Relaxed structures from a DFT study of the reaction O-H* + InEt3 → O-InEt2* + C2H6 (first ligand exchange) on hydroxylated α-Al2O3(0001), with 15.3 bridging OH per nm²

They can include metastable forms, forms that only their symmetry keeps from distorting, and reference structures, such as a clean host or a free molecule. Many lattices were held, and may come from another functional. Learned potentials proposed many of the starting structures, and made any amorphous part.

A slab (49 Al, 4 C, 30 H, 1 In and 84 O atoms), relaxed in r2SCAN+rVV10 with the first 35 atoms held:
168
Lattice="12.5758 0 0 -6.2879 10.891 0 0 0 25" pbc="T T F"
Al 0.001 0 6
Al 8.085 1.556 6
Al 3.594 3.112 6
Al -0.897 4.668 6
Al 7.187 6.224 6
Al 2.696 7.78 6
Al -1.796 9.335 6
O 11.002 0.59 6.137
O 1.299 1.069 6.137
O 3.871 1.453 6.137
O 6.511 2.146 6.137
O 9.383 2.625 6.137
O -0.621 3.009 6.137
O 2.019 3.702 6.137
O 4.892 4.181 6.137
O 7.464 4.565 6.137
O -2.472 5.258 6.137
O 0.401 5.737 6.137
O 2.972 6.121 6.137
O 5.612 6.814 6.137
O -4.091 7.293 6.137
O -1.519 7.677 6.137
O 1.121 8.369 6.137
O 3.994 8.848 6.137
O 6.565 9.233 6.137
O -3.37 9.925 6.137
O -0.498 10.404 6.137
O 2.074 10.789 6.137
Al 5.391 1.038 7.002
Al 0.899 2.594 7.002
Al 8.984 4.149 7.002
Al 4.492 5.705 7.002
Al 0.001 7.261 7.002
Al -4.49 8.817 7.002
Al 3.594 10.373 7.002
Al 2.696 0.518 7.278
Al 10.779 2.074 7.279
Al 6.29 3.631 7.277
Al 1.797 5.191 7.279
Al -2.693 6.743 7.278
Al 5.389 8.298 7.278
Al 0.899 9.853 7.279
O 4.272 0.07 8.282
O 6.785 0.56 8.277
O 9.599 0.932 8.278
O -0.216 1.624 8.283
O 2.294 2.116 8.282
O 5.104 2.486 8.277
O 7.871 3.176 8.279
O 10.386 3.667 8.28
O 0.613 4.041 8.279
O 3.376 4.733 8.275
O 5.892 5.225 8.272
O 8.704 5.596 8.276
O -1.113 6.291 8.278
O 1.397 6.783 8.277
O 4.212 7.157 8.273
O 6.973 7.844 8.278
O -3.094 8.34 8.275
O -0.285 8.714 8.273
O 2.482 9.404 8.277
O 4.991 9.894 8.275
O -4.776 10.269 8.279
Al 3.593 3.117 9.139
Al -0.896 4.671 9.149
Al 7.193 6.218 9.147
Al -1.794 9.333 9.15
Al 6.284 10.888 9.146
Al 8.086 1.551 9.151
Al 2.699 7.784 9.163
Al 5.384 1.039 9.607
Al 0.897 2.596 9.606
Al 8.985 4.143 9.607
Al 4.497 5.711 9.597
Al 0.003 7.267 9.61
Al -4.495 8.812 9.605
Al 3.584 10.366 9.611
O 4.712 4.071 10.443
O 2.986 6.358 10.432
O 1.306 8.274 10.448
O 8.356 0.125 10.46
O 11.182 0.472 10.466
O 1.1 0.963 10.47
O 3.852 1.686 10.467
O 6.691 2.034 10.464
O 9.2 2.516 10.467
O -0.606 3.219 10.491
O 2.184 3.606 10.481
O 7.468 4.784 10.457
O -2.279 5.132 10.459
O 0.214 5.615 10.457
O 5.807 6.693 10.457
O 8.305 7.182 10.459
O -1.523 7.904 10.453
O 3.804 8.743 10.468
O 6.557 9.447 10.456
O -3.192 9.814 10.46
O -0.695 10.304 10.464
Al 2.68 0.517 11.366
Al 10.779 2.062 11.393
Al 6.294 3.627 11.382
Al 1.82 5.268 11.377
Al -2.682 6.736 11.375
Al 5.38 8.274 11.382
Al 0.896 9.852 11.387
Al 8.06 1.571 11.721
Al 3.585 3.149 11.688
Al -0.9 4.669 11.714
Al 7.177 6.236 11.713
Al -1.828 9.37 11.72
Al 6.242 10.863 11.711
Al 2.649 7.788 11.763
O 4.227 7.302 12.548
O -4.77 10.45 12.547
O 4.033 0.018 12.614
O 6.924 0.449 12.596
H 4.794 0.626 12.649
O 9.603 1.099 12.567
O 2.372 2.077 12.612
O 5.096 2.658 12.568
O 7.661 3.094 12.622
O -2.017 3.544 12.613
H 8.411 3.714 12.644
O 3.192 4.663 12.567
O 6.053 5.103 12.599
H 3.913 5.315 12.612
O 8.723 5.762 12.558
O -1.292 6.211 12.579
O 1.56 6.661 12.575
H -0.542 6.838 12.557
O 6.771 7.754 12.617
O -2.941 8.222 12.604
H 7.532 8.361 12.631
O -0.29 8.895 12.553
O 2.264 9.332 12.63
O 5.128 9.743 12.604
H 3.02 9.946 12.648
O -0.448 1.474 12.656
H 0.403 1.928 12.692
O 0.63 4.317 12.739
H 1.091 3.463 12.813
H 7.276 0.164 13.443
H 2.75 1.782 13.448
H 6.448 4.817 13.429
H -2.548 7.949 13.438
H 5.503 9.461 13.442
H 9.763 1.354 13.476
H 5.24 2.953 13.469
H -1.635 3.281 13.455
H 8.884 6.024 13.466
H 4.401 7.498 13.469
H -0.104 9.057 13.479
H -4.559 10.578 13.471
In 1.306 5.771 14.431
H 4.579 5.52 14.706
H -0.97 7.262 14.799
H 1.104 8.83 15.049
H 2.899 3.676 15.098
C -0.135 7.066 15.475
C 2.785 4.648 15.589
C 4.138 5.351 15.693
C 0.574 8.359 15.889
H 4.053 6.328 16.184
H 4.866 4.774 16.279
H -0.113 9.106 16.31
H -0.544 6.558 16.355
H 2.373 4.466 16.588
H 1.337 8.171 16.652

A slab (49 Al, 4 C, 30 H, 1 In and 84 O atoms), relaxed in r2SCAN+rVV10 with the first 35 atoms held:
168
Lattice="12.5758 0 0 -6.2879 10.891 0 0 0 25" pbc="T T F"
Al 0.001 0 6
Al 8.085 1.556 6
Al 3.594 3.112 6
Al -0.897 4.668 6
Al 7.187 6.224 6
Al 2.696 7.78 6
Al -1.796 9.335 6
O 11.002 0.59 6.137
O 1.299 1.069 6.137
O 3.871 1.453 6.137
O 6.511 2.146 6.137
O 9.383 2.625 6.137
O -0.621 3.009 6.137
O 2.019 3.702 6.137
O 4.892 4.181 6.137
O 7.464 4.565 6.137
O -2.472 5.258 6.137
O 0.401 5.737 6.137
O 2.972 6.121 6.137
O 5.612 6.814 6.137
O -4.091 7.293 6.137
O -1.519 7.677 6.137
O 1.121 8.369 6.137
O 3.994 8.848 6.137
O 6.565 9.233 6.137
O -3.37 9.925 6.137
O -0.498 10.404 6.137
O 2.074 10.789 6.137
Al 5.391 1.038 7.002
Al 0.899 2.594 7.002
Al 8.984 4.149 7.002
Al 4.492 5.705 7.002
Al 0.001 7.261 7.002
Al -4.49 8.817 7.002
Al 3.594 10.373 7.002
Al 2.697 0.517 7.279
Al 10.779 2.073 7.28
Al 6.29 3.63 7.279
Al 1.796 5.19 7.278
Al -2.693 6.744 7.277
Al 5.389 8.299 7.278
Al 0.899 9.854 7.28
O 4.272 0.071 8.28
O 6.786 0.561 8.276
O 9.6 0.934 8.28
O -0.213 1.624 8.282
O 2.295 2.118 8.284
O 5.105 2.489 8.28
O 7.872 3.176 8.283
O 10.385 3.667 8.281
O 0.615 4.042 8.28
O 3.378 4.732 8.276
O 5.892 5.223 8.275
O 8.704 5.596 8.278
O -1.117 6.289 8.275
O 1.396 6.782 8.275
O 4.211 7.155 8.27
O 6.974 7.844 8.277
O -3.094 8.338 8.274
O -0.289 8.712 8.273
O 2.482 9.405 8.272
O 4.994 9.896 8.273
O -4.774 10.269 8.278
Al 3.595 3.117 9.144
Al -0.899 4.672 9.144
Al 7.192 6.218 9.143
Al 6.287 10.888 9.145
Al 8.086 1.55 9.159
Al 2.696 7.785 9.155
Al -1.796 9.335 9.153
Al 5.387 1.037 9.61
Al 0.903 2.595 9.606
Al 8.984 4.141 9.611
Al 4.494 5.711 9.596
Al -0.001 7.272 9.609
Al -4.488 8.811 9.604
Al 3.585 10.371 9.609
O 2.983 6.354 10.432
O 5.809 6.694 10.448
O 1.31 8.277 10.437
O 8.357 0.128 10.458
O 11.189 0.471 10.465
O 1.109 0.962 10.472
O 3.855 1.689 10.467
O 6.692 2.036 10.468
O 9.2 2.518 10.475
O -0.607 3.216 10.482
O 2.191 3.614 10.484
O 4.705 4.08 10.462
O 7.469 4.783 10.466
O -2.287 5.129 10.476
O 0.196 5.624 10.452
O 8.306 7.181 10.464
O -1.529 7.884 10.457
O 3.813 8.741 10.451
O 6.563 9.446 10.454
O -3.183 9.804 10.458
O -0.693 10.3 10.455
Al 2.698 0.503 11.363
Al 10.78 2.059 11.392
Al 6.292 3.623 11.388
Al 1.797 5.285 11.37
Al -2.691 6.732 11.385
Al 5.386 8.278 11.374
Al 0.898 9.852 11.402
Al 8.057 1.562 11.736
Al 3.578 3.153 11.698
Al -0.877 4.656 11.705
Al 7.162 6.232 11.701
Al 2.673 7.805 11.742
Al -1.786 9.347 11.726
Al 6.254 10.862 11.71
O 4.239 7.299 12.523
O -4.76 10.441 12.545
O 4.05 0.001 12.603
O 6.908 0.443 12.583
H 4.82 0.597 12.647
O 9.61 1.102 12.562
O 2.385 2.062 12.616
O 5.092 2.661 12.568
O 7.654 3.09 12.632
O -1.986 3.538 12.634
O 3.176 4.669 12.629
O 6.039 5.105 12.601
O 8.686 5.792 12.618
O -1.294 6.188 12.589
O 1.54 6.712 12.55
O 6.773 7.755 12.612
H 0.003 7.984 12.634
O -2.926 8.221 12.615
H 7.524 8.373 12.614
O -0.256 8.925 12.593
O 2.3 9.346 12.605
O 5.134 9.744 12.595
H 3.053 9.961 12.614
O -0.44 1.468 12.661
H 0.414 1.913 12.721
H 1.098 3.44 12.711
H 8.405 3.706 12.68
O 0.679 4.313 12.668
H 3.927 5.293 12.655
H 7.156 0.071 13.433
H 2.773 1.76 13.445
H -1.573 3.218 13.442
H 6.439 4.826 13.43
H 5.481 9.46 13.445
H 9.768 1.296 13.486
H 5.267 2.919 13.474
H -1.624 5.977 13.465
H 8.677 6.251 13.463
H 4.406 7.469 13.451
H -2.53 8.058 13.476
H -4.549 10.569 13.47
In 1.637 5.807 14.397
H 4.358 5.896 14.845
H -0.957 7.633 14.883
H -0.934 5.005 15.008
H 3.479 8.35 15.049
C -0.238 5.663 15.542
C 3.516 6.189 15.481
C -0.853 7.043 15.802
C 3.61 7.662 15.895
H -1.838 6.983 16.284
H 3.555 5.549 16.368
H 4.569 7.904 16.372
H -0.03 5.165 16.495
H -0.218 7.641 16.463
H 2.826 7.925 16.613

A slab (49 Al, 4 C, 30 H, 1 In and 84 O atoms), relaxed in r2SCAN+rVV10 with the first 35 atoms held:
168
Lattice="12.5758 0 0 -6.2879 10.891 0 0 0 25" pbc="T T F"
Al 0.001 0 6
Al 8.085 1.556 6
Al 3.594 3.112 6
Al -0.897 4.668 6
Al 7.187 6.224 6
Al 2.696 7.78 6
Al -1.796 9.335 6
O 11.002 0.59 6.137
O 1.299 1.069 6.137
O 3.871 1.453 6.137
O 6.511 2.146 6.137
O 9.383 2.625 6.137
O -0.621 3.009 6.137
O 2.019 3.702 6.137
O 4.892 4.181 6.137
O 7.464 4.565 6.137
O -2.472 5.258 6.137
O 0.401 5.737 6.137
O 2.972 6.121 6.137
O 5.612 6.814 6.137
O -4.091 7.293 6.137
O -1.519 7.677 6.137
O 1.121 8.369 6.137
O 3.994 8.848 6.137
O 6.565 9.233 6.137
O -3.37 9.925 6.137
O -0.498 10.404 6.137
O 2.074 10.788 6.137
Al 5.39 1.038 7.002
Al 0.899 2.594 7.002
Al 8.984 4.149 7.002
Al 4.492 5.705 7.002
Al 0.001 7.261 7.002
Al -4.49 8.817 7.002
Al 3.594 10.373 7.002
Al 2.695 0.52 7.279
Al 10.781 2.076 7.281
Al 6.288 3.631 7.278
Al 1.797 5.186 7.28
Al -2.694 6.741 7.278
Al 5.391 8.298 7.278
Al 0.898 9.854 7.276
O 4.276 0.067 8.276
O 6.79 0.558 8.278
O 9.597 0.929 8.282
O -0.217 1.623 8.28
O 2.296 2.116 8.278
O 5.107 2.487 8.279
O 7.87 3.177 8.28
O 10.382 3.67 8.278
O 0.616 4.043 8.277
O 3.379 4.733 8.276
O 5.89 5.224 8.273
O 8.7 5.598 8.276
O -1.114 6.291 8.28
O 1.396 6.785 8.275
O 4.21 7.156 8.275
O 6.972 7.846 8.277
O -3.092 8.337 8.275
O -0.282 8.712 8.274
O 2.48 9.403 8.276
O 4.991 9.894 8.279
O -4.774 10.267 8.277
Al 8.086 1.555 9.15
Al 7.187 6.219 9.148
Al 2.696 7.779 9.135
Al -1.794 9.335 9.138
Al 0.003 0.003 9.152
Al 3.589 3.114 9.154
Al -0.893 4.668 9.153
Al 5.384 1.045 9.603
Al 0.901 2.601 9.616
Al 8.982 4.148 9.607
Al 4.488 5.699 9.608
Al 0.003 7.256 9.61
Al -4.496 8.815 9.604
Al 3.594 10.37 9.609
O 2.959 6.333 10.44
O 5.807 6.697 10.45
O 8.367 0.108 10.478
O 11.185 0.474 10.469
O 1.108 0.961 10.462
O 3.866 1.676 10.458
O 6.7 2.026 10.467
O 9.199 2.513 10.463
O -0.622 3.23 10.466
O 2.2 3.596 10.476
O 4.71 4.072 10.46
O 7.465 4.784 10.461
O -2.289 5.142 10.463
O 0.21 5.627 10.464
O 8.303 7.186 10.459
O -1.514 7.905 10.46
O 1.303 8.28 10.459
O 3.795 8.74 10.467
O 6.561 9.455 10.458
O -3.188 9.813 10.456
O -0.687 10.306 10.455
Al 2.689 0.518 11.383
Al 10.785 2.069 11.389
Al 6.29 3.625 11.386
Al -2.691 6.738 11.38
Al 5.395 8.292 11.374
Al 0.889 9.856 11.366
Al 1.789 5.206 11.461
Al 12.549 0.014 11.724
Al 8.074 1.578 11.717
Al 3.568 3.132 11.715
Al -0.919 4.681 11.715
Al 7.168 6.239 11.714
Al 2.678 7.729 11.676
Al -1.831 9.353 11.691
O 4.245 7.305 12.5
O 6.97 0.429 12.616
H 4.796 0.629 12.628
O 9.606 1.095 12.578
O -0.423 1.537 12.627
O 2.442 1.992 12.596
O 5.115 2.642 12.56
O 7.664 3.093 12.625
O -2.044 3.55 12.609
O 0.607 4.22 12.6
O 3.177 4.63 12.634
O 6.05 5.105 12.61
O 8.712 5.769 12.565
O -1.314 6.214 12.609
O 1.561 6.681 12.612
H -0.527 6.789 12.603
O 6.768 7.763 12.616
O -2.935 8.221 12.602
H 7.523 8.377 12.643
O -0.288 8.94 12.603
O 5.129 9.77 12.606
O -4.771 10.426 12.559
O -2.219 10.872 12.616
H 0.332 2.152 12.659
H 8.417 3.711 12.65
H 3.906 5.271 12.671
O 2.274 9.24 12.715
H 3.066 9.816 12.769
H 7.396 0.184 13.441
H 2.813 1.726 13.442
H -1.627 3.273 13.43
H 6.46 4.817 13.431
H 4.454 7.391 13.431
H -2.514 7.931 13.418
H -0.326 9.468 13.407
H 5.521 9.457 13.427
H 9.771 1.406 13.47
H 5.264 2.927 13.463
H 0.782 4.59 13.468
H 8.869 6.047 13.468
H -4.598 10.672 13.468
In 1.659 7.663 14.43
H -0.938 5.79 15.042
H -0.98 8.295 15.082
H 4.195 8.423 15.18
H 4.075 6.663 15.283
C 3.56 7.6 15.533
C -0.187 7.755 15.607
C -0.645 6.333 15.946
H 0.142 5.756 16.445
H 0.028 8.315 16.523
H -1.508 6.332 16.624
C 3.355 7.706 17.044
H 2.86 8.643 17.318
H 2.727 6.895 17.425
H 4.301 7.668 17.597

A slab (49 Al, 6 C, 36 H, 1 In and 84 O atoms), relaxed in r2SCAN+rVV10 with the first 35 atoms held:
176
Lattice="12.5758 0 0 -6.2879 10.891 0 0 0 25" pbc="T T F"
Al 0.001 0 6
Al 8.085 1.556 6
Al 3.594 3.112 6
Al -0.897 4.668 6
Al 7.187 6.224 6
Al 2.696 7.78 6
Al -1.796 9.335 6
O 11.002 0.59 6.137
O 1.299 1.069 6.137
O 3.871 1.453 6.137
O 6.511 2.146 6.137
O 9.383 2.625 6.137
O -0.621 3.009 6.137
O 2.019 3.702 6.137
O 4.892 4.181 6.137
O 7.464 4.565 6.137
O -2.472 5.258 6.137
O 0.401 5.737 6.137
O 2.972 6.121 6.137
O 5.612 6.814 6.137
O -4.091 7.293 6.137
O -1.519 7.677 6.137
O 1.121 8.369 6.137
O 3.994 8.848 6.137
O 6.565 9.233 6.137
O -3.37 9.925 6.137
O -0.498 10.404 6.137
O 2.074 10.789 6.137
Al 5.391 1.038 7.002
Al 0.899 2.594 7.002
Al 8.984 4.149 7.002
Al 4.492 5.705 7.002
Al 0.001 7.261 7.002
Al -4.491 8.817 7.002
Al 3.594 10.373 7.002
Al 2.696 0.52 7.278
Al 10.78 2.075 7.278
Al 6.288 3.631 7.279
Al 1.797 5.186 7.279
Al -2.695 6.741 7.278
Al 5.391 8.299 7.278
Al 0.899 9.856 7.277
O 4.279 0.065 8.28
O 6.788 0.557 8.278
O 9.6 0.933 8.276
O -0.214 1.625 8.278
O 2.297 2.117 8.275
O 5.108 2.487 8.277
O 7.868 3.177 8.279
O 10.379 3.67 8.274
O 0.615 4.048 8.279
O 3.376 4.736 8.281
O 5.887 5.226 8.273
O 8.698 5.599 8.276
O -1.113 6.29 8.28
O 1.397 6.784 8.278
O 4.206 7.154 8.277
O 6.971 7.847 8.276
O -3.092 8.337 8.276
O -0.282 8.71 8.281
O 2.479 9.402 8.279
O 4.994 9.897 8.275
O -4.771 10.268 8.275
Al -0.902 4.665 9.15
Al 7.184 6.221 9.148
Al 2.696 7.78 9.145
Al -1.798 9.333 9.147
Al 0.008 0.003 9.151
Al 8.088 1.555 9.15
Al 3.595 3.11 9.152
Al 5.389 1.036 9.609
Al 0.897 2.598 9.61
Al 8.975 4.148 9.608
Al 4.487 5.705 9.609
Al -0.004 7.263 9.602
Al -4.492 8.819 9.603
Al 3.602 10.379 9.603
O 3.822 8.743 10.446
O 8.367 0.124 10.453
O 11.192 0.484 10.461
O 1.118 0.967 10.46
O 3.872 1.676 10.46
O 6.695 2.028 10.467
O 9.195 2.519 10.463
O -0.623 3.241 10.456
O 2.202 3.593 10.463
O 4.704 4.074 10.46
O 7.455 4.785 10.457
O -2.29 5.145 10.458
O 0.21 5.651 10.478
O 2.962 6.348 10.471
O 5.799 6.703 10.452
O 8.29 7.184 10.452
O -1.524 7.891 10.468
O 1.31 8.254 10.471
O 6.572 9.464 10.454
O -3.179 9.814 10.456
O -0.675 10.287 10.468
Al 2.705 0.516 11.389
Al 10.782 2.078 11.388
Al 6.287 3.624 11.388
Al 1.792 5.187 11.397
Al -2.729 6.728 11.378
Al 5.416 8.309 11.381
Al 0.923 9.856 11.365
Al -0.014 0.03 11.72
Al 8.062 1.573 11.722
Al 3.569 3.141 11.719
Al -0.923 4.693 11.717
Al 7.145 6.239 11.717
Al 2.743 7.807 11.706
Al -1.814 9.342 11.706
O 4.26 7.324 12.528
O 6.937 0.417 12.597
H 4.835 0.589 12.648
O 9.604 1.1 12.563
O -0.422 1.551 12.619
O 2.458 1.996 12.6
O 5.107 2.658 12.566
O 7.653 3.089 12.625
O -2.044 3.557 12.602
H 8.405 3.708 12.65
O 0.62 4.261 12.558
O 3.154 4.674 12.606
O 6.025 5.106 12.6
H 3.908 5.289 12.642
O 8.677 5.754 12.552
O -1.404 6.182 12.644
O 6.774 7.771 12.612
O -2.962 8.227 12.577
H 7.536 8.376 12.634
O -0.26 8.808 12.579
O 2.293 9.324 12.591
O 5.147 9.786 12.591
H 3.036 9.952 12.639
O -4.762 10.445 12.564
O -2.2 10.856 12.621
H 0.328 2.171 12.655
O 1.605 6.729 12.703
H -0.806 6.931 12.735
H 0.817 7.306 12.671
H 7.312 0.151 13.442
H 2.842 1.728 13.441
H -1.656 3.29 13.441
H 6.406 4.838 13.442
H 5.5 9.495 13.437
H 9.776 1.351 13.472
H 5.274 2.913 13.474
H 0.762 4.527 13.474
H 8.885 5.965 13.463
H 4.429 7.46 13.461
H -2.706 8.018 13.478
H -0.15 9.139 13.477
H -4.616 10.711 13.472
H 1.524 2.985 14.694
H 4.574 5.878 14.705
H -1.135 7.66 14.927
H 1.096 9.099 14.864
H -0.337 4.724 15.056
In 1.89 6.47 15.066
H 4.515 8.472 15.174
C 4.035 6.351 15.532
C 0.608 4.742 15.615
C 0.835 8.339 15.612
C 1.252 3.356 15.687
C -0.675 8.165 15.786
C 4.669 7.687 15.928
H -1.21 9.112 15.942
H 0.591 2.607 16.142
H 5.75 7.611 16.099
H 2.172 3.378 16.281
H 4.109 5.647 16.37
H 1.273 8.707 16.548
H 0.312 5.059 16.625
H -0.897 7.529 16.649
H 4.22 8.08 16.846

A slab (49 Al, 6 C, 36 H, 1 In and 84 O atoms), relaxed in r2SCAN+rVV10 with the first 35 atoms held:
176
Lattice="12.5758 0 0 -6.2879 10.891 0 0 0 25" pbc="T T F"
Al 0.001 0 6
Al 8.085 1.556 6
Al 3.594 3.112 6
Al -0.897 4.668 6
Al 7.187 6.224 6
Al 2.696 7.78 6
Al -1.796 9.335 6
O 11.002 0.59 6.137
O 1.299 1.069 6.137
O 3.871 1.453 6.137
O 6.511 2.146 6.137
O 9.383 2.625 6.137
O -0.621 3.009 6.137
O 2.019 3.702 6.137
O 4.892 4.181 6.137
O 7.464 4.565 6.137
O -2.472 5.258 6.137
O 0.401 5.737 6.137
O 2.972 6.121 6.137
O 5.612 6.814 6.137
O -4.091 7.293 6.137
O -1.519 7.677 6.137
O 1.121 8.369 6.137
O 3.994 8.848 6.137
O 6.565 9.233 6.137
O -3.37 9.925 6.137
O -0.498 10.404 6.137
O 2.074 10.789 6.137
Al 5.391 1.038 7.002
Al 0.899 2.594 7.002
Al 8.984 4.149 7.002
Al 4.492 5.705 7.002
Al 0.001 7.261 7.002
Al -4.491 8.817 7.002
Al 3.594 10.373 7.002
Al 2.695 0.52 7.277
Al 10.781 2.076 7.278
Al 6.289 3.631 7.278
Al 1.796 5.186 7.279
Al -2.695 6.741 7.277
Al 5.391 8.299 7.278
Al 0.9 9.855 7.278
O 4.28 0.065 8.281
O 6.789 0.557 8.28
O 9.6 0.931 8.276
O -0.214 1.623 8.276
O 2.299 2.115 8.272
O 5.108 2.486 8.277
O 7.867 3.177 8.278
O 10.379 3.67 8.273
O 0.613 4.047 8.278
O 3.376 4.736 8.28
O 5.887 5.227 8.274
O 8.698 5.599 8.274
O -1.115 6.292 8.278
O 1.398 6.786 8.277
O 4.206 7.154 8.279
O 6.97 7.847 8.276
O -3.092 8.337 8.276
O -0.282 8.712 8.281
O 2.48 9.401 8.282
O 4.993 9.895 8.276
O -4.771 10.267 8.274
Al 0.008 0.002 9.149
Al 8.089 1.556 9.149
Al 3.595 3.108 9.147
Al 7.184 6.221 9.146
Al 2.695 7.778 9.149
Al -1.797 9.333 9.147
Al -0.905 4.667 9.16
Al 5.391 1.035 9.609
Al 0.895 2.597 9.607
Al 8.979 4.149 9.608
Al 4.485 5.705 9.608
Al -0.004 7.265 9.6
Al -4.491 8.819 9.603
Al 3.602 10.377 9.604
O 8.369 0.123 10.455
O 11.192 0.482 10.462
O 1.121 0.966 10.456
O 3.874 1.676 10.461
O 6.695 2.027 10.469
O 9.194 2.518 10.461
O -0.621 3.237 10.454
O 2.206 3.587 10.456
O 4.706 4.074 10.458
O 7.455 4.786 10.455
O -2.287 5.137 10.458
O 0.207 5.652 10.46
O 2.961 6.347 10.472
O 5.796 6.704 10.458
O 8.29 7.183 10.451
O -1.522 7.898 10.466
O 1.308 8.254 10.477
O 3.823 8.743 10.457
O 6.574 9.465 10.455
O -3.179 9.815 10.458
O -0.674 10.289 10.474
Al 2.704 0.52 11.387
Al 10.783 2.084 11.382
Al 6.289 3.626 11.387
Al 1.758 5.167 11.38
Al -2.723 6.718 11.365
Al 5.419 8.311 11.382
Al 0.925 9.855 11.366
Al -0.01 0.039 11.717
Al 8.065 1.576 11.719
Al 3.571 3.142 11.711
Al 7.148 6.24 11.716
Al 2.74 7.798 11.712
Al -1.818 9.342 11.707
Al -0.88 4.683 11.751
O 6.946 0.418 12.606
H 4.829 0.599 12.648
O 9.606 1.101 12.566
O -0.415 1.566 12.603
O 2.455 2.009 12.599
H 0.318 2.211 12.631
O 5.105 2.664 12.57
O 7.657 3.092 12.624
O -2.047 3.559 12.603
H 8.409 3.71 12.647
O 0.631 4.31 12.619
O 3.173 4.699 12.576
O 6.03 5.107 12.6
H 3.923 5.322 12.59
O 8.677 5.756 12.554
O -1.406 6.201 12.609
O 4.264 7.324 12.553
O 6.78 7.774 12.613
O -2.966 8.227 12.579
H 7.55 8.37 12.628
O -0.265 8.822 12.604
O 2.29 9.321 12.602
O 5.158 9.79 12.603
H 3.034 9.95 12.643
O -4.758 10.452 12.562
O -2.202 10.861 12.625
O 1.632 6.724 12.709
H -0.8 6.941 12.711
H 0.85 7.299 12.773
H 7.365 0.15 13.429
H 2.826 1.736 13.444
H -1.661 3.284 13.44
H 6.417 4.831 13.436
H 5.551 9.487 13.427
H 9.775 1.373 13.469
H 5.262 2.928 13.478
H 8.874 5.983 13.464
H 4.395 7.541 13.476
H -2.678 7.974 13.459
H -0.166 9.224 13.473
H -4.598 10.706 13.471
In 1.339 5.114 14.419
H 4.558 5.412 14.75
H 0.14 0.334 14.94
H -0.091 2.806 14.9
H -1.934 5.255 14.916
H -0.328 7.246 14.873
H 3.243 3.257 15.035
C -0.144 6.357 15.488
H 1.621 1.088 15.566
C 2.954 4.174 15.56
C 4.158 5.102 15.721
C 0.553 0.933 15.756
C -0.179 2.263 15.847
C -1.465 5.663 15.818
H 11.329 2.123 16.045
H 4.981 4.632 16.277
H 3.893 6.014 16.268
H -2.192 6.343 16.286
H 0.336 6.713 16.407
H 2.57 3.877 16.542
H -1.323 4.833 16.518
H 0.224 2.893 16.644
H 0.466 0.359 16.682
